CaWO4 (I41/amd), (100) surface, 7.4 Å film by TASK => electron affinity 2.13 eV
Y2CF2, slab cut parallel to the (11-20) plane, with a thickness of about 7 Å, orientation given in the ordered crystal's own axes by DFT-r2SCAN => electron affinity 1.58 eV
ordered Mg0.2Cd0.2Zn0.6Te (Imm2, #44), (1 0 0) slab, film thickness 8.8 Å by WC => electron affinity 3.38 eV
ThCl4 (I41/a), (001) surface, 12.8 Å film by HISS+SOC => electron affinity 3.70 eV